rVV10 gives ScSeCl (Pmmn) a calculated bandgap of 1.26 eV.

DFT-r2SCAN predicts that MnPd$_2$In (Fm-3m) (+1.5% biaxial strain in the (001) plane) (remark: without LO-TO splitting) has a highest optical phonon frequency at Γ of 186 cm^-1.

PET-OMAD-S (machine-learned potential) predicts that LiCu6In (P-6m2) has an atomic volume of 12.7 Å³/atom.

PET-OMat-S (machine-learned potential) gives BaSrMg2Zn4Ge4 (C2/m) a transverse wave speed c$_T$ in a polycrystalline solid of 1.544 km/s and a Θ$_D$ (elastic) of 185.5 K.